{"compound": "sapphire (Al2O3)", "system": "Vac_O-Zn_Al pair, q = 0, S = 1/2, approximately C1 symmetry", "method": "DD-PBE0 on HSE06 geometries", "net spin on all the Al atoms [electrons]": 0.40, "net spin on all the O atoms [electrons]": 0.33, "net spin on all the Zn atoms [electrons]": 0.27}